With DFT-r2SCAN, we obtain for the (101) U<sub>3</sub>Si surface [I4/mcm, No. 140] (9.7 Å film) a mean nearest-neighbor separation of 2.740 Å, a slab thickness between the outermost nuclei of 7.668 Å and a closest atom–atom distance of 2.635 Å. With HISS, we obtain for Cd substituting for Zn in Zn2TiO4 [Fd-3m] (1 in 8) a calculated largest energy gap near the Fermi level of 6.000 eV and a calculated occupied-unoccupied gap of 6.000 eV. When undoped Zn2TiO4 (cubic inverse spinel, Fd-3m) is measured, the optical gap is 3.44 eV (direct Tauc plot, phase assigned within multiphase powder, diffuse reflectance Tauc plot).